Calculated properties

According to r2SCAN meta-GGA, CaCoOS in Cmc2₁ has a calculated E_g of 1.24 eV. According to rVV10, MgFePt₂ in P4/mmm has a lowest optical-branch frequency at the BZ center (negative for an imaginary mode) of 76.65 cm⁻¹. At the r2SCAN meta-GGA level, GdNiO3 in R-3c (remark: doubtful: the cells may be in different spin or electronic states, so their differences needn't come from the stated change) shows a V/N of 10.6 Å^3/atom. According to DFT (PBEsol), BaPdNiAl in R3m has a V/N of 21.9 Å^3/atom.